DFT results

1. Si dangling bond (backed by two Si and one O) near the interface of SiO2 on Si(001) (model 3), 0.7 Å into the Si from interface 2, total charge 0, reaction: Si• + H2 → Si-H + H: r2SCAN+rVV10 (remark: one path at one site in one model; the released atom ends up bonded, not free; the same calculation in HSE06 missed its lab check) barrier for the forward reaction 0.43 eV, Ea,rev 0.48 eV, reaction energy -0.05 eV